Simulation summary

When a neutral I monovacancy (VI) in Ba4BrISe2 in P2/m, No. 10 (supercell of 32 atoms) is calculated with hybrid DFT (HSE06), the average DOS within approximately ±0.4 eV of the Fermi level is 0.429 states/eV per atom. We ran SCAN+rVV10 on InPd2Sr in Pmmn, No. 59 and found that its average DOS within approximately ±0.4 eV of the Fermi level is 0.357 states/eV per atom. We ran DFT (r2SCAN) on Be substituting for Cu (4-fold site) in Cu4O3 in I41/amd (12.5% Be) and found that its average DOS within approximately ±0.4 eV of the Fermi level is 0.158 states/eV per atom, its spin polarization ratio near the Fermi energy is -30.42 %, its total magnetization of the cell is 2.94 μB and its largest on-site spin moment is 0.614 μB. We ran MS1 on Pt3SSe7Sn in P3m1, No. 156 and found that its average DOS within approximately ±0.4 eV of the Fermi level is 0.117 states/eV per atom. We ran hybrid DFT (HSE06) on an As-on-Ge substitution (AsGe) (3-fold site) in Ge3La2Pt2 in P21/m, No. 11 (1/12 substitution) and found that its average DOS within approximately ±0.4 eV of the Fermi level is 0.293 states/eV per atom. When a F-on-O substitution (FO) in Ca3OZn in R-3m, No. 166 (1/7 substitution) is calculated with DFT (LDA), the average DOS within approximately ±0.4 eV of the Fermi level is 0.651 states/eV per atom. We ran HSE12s on CuGaZr4 in I422, No. 97 and found that its average DOS within approximately ±0.4 eV of the Fermi level is 0.789 states/eV per atom. When Ag2Si2Yb in I4/mmm, No. 139 is calculated with SCAN, the average DOS within approximately ±0.4 eV of the Fermi level is 0.281 states/eV per atom. We ran hybrid DFT (HSE06) on OZr4 in R-3, No. 148 and found that its average DOS within approximately ±0.4 eV of the Fermi level is 0.394 states/eV per atom. We ran r2SCAN+rVV10+SOC on LaNi4Si in Cmmm, No. 65 and found that its average DOS within approximately ±0.4 eV of the Fermi level is 0.590 states/eV per atom. When a neutral Sc monovacancy (VSc) in NSc2Y in R-3m, No. 166 (supercell of 36 atoms) is calculated with HSE12s, the average DOS within approximately ±0.4 eV of the Fermi level is 0.834 states/eV per atom. We ran hybrid DFT (HSE06) on neutral Pt on the Ni site (PtNi) (site 2 of 2) in GaNi2Pt in I-4m2, No. 119 (supercell of 32 atoms) and found that its average DOS within approximately ±0.4 eV of the Fermi level is 0.722 states/eV per atom.